First-principles data

1. Fe3Mo5N8 (space group #12): DFT-r2SCAN ρλ figure of merit along the worst transport axis 159 ×10⁻¹⁶ Ω m²
2. Y2AcS4 (space group Cmcm): DFT-r2SCAN ρλ figure of merit along the worst transport axis 99.4 ×10⁻¹⁶ Ω m²